Formula  Space group  Functional  Re εr at 633 nm wavelength  ε″(633 nm)
LaScSn intermetallic  I4/mmm, No. 139  r2SCAN  2.5  16